DFT results

Q: What does HSE06+D3 give for HfPtS4 (P-3m1) (+1% biaxial strain in the (0001) plane)?
A: The calculated smallest direct gap is 2.161 eV, the energy relative to the unstrained cell is 2.558 meV/atom and the mean in-plane stress, positive in tension is 2.030 GPa.

Q: What does r2SCAN+D4 give for Li2TlSbO4 (I-42m)?
A: The calculated smallest direct gap is 2.371 eV.

Q: What does Stillinger-Weber (force field) give for ordered Zn0.75Cd0.25S0.5Se0.5 (Cm)?
A: The shear modulus (Hill average) is 34.95 GPa, the Young's modulus (Hill average) is 90.48 GPa, the highest zone-centre vibration of the computed cell is 435.6 cm⁻¹, the energy of mixing from Cd2SSe and Zn2SSe in the Cm structure is 12.80 meV/atom, the Poisson's ratio (Hill average) is 0.294 and the longitudinal speed of sound in a polycrystal is 4.959 km/s.

Q: What does r²SCAN give for FrCsTiCl6 (F-43m)?
A: The static dielectric constant is 6.0.

Task: estimate the HSE03 result for Si3C (R3m) (at 5 GPa).
Answer: density of states within about 0.2 eV of the Fermi level 0.156 states/eV per atom and mean Fermi velocity 7.705 10⁵ m/s

Q: What does PET-MAD-S 1.6 (machine-learned potential) give for CsBeAs (P-6m2)?
A: The formation energy is -0.47 eV per atom.

Task: estimate the PBEsol result for Ba3Lu2S6 (I4/mmm).
Answer: volume 28.2 Å³ per atom

Task: estimate the PBEsol result for ordered CdS0.2Te0.8 (R3m) (remark: without LO-TO splitting).
Answer: highest zone-center phonon frequency 265 cm⁻¹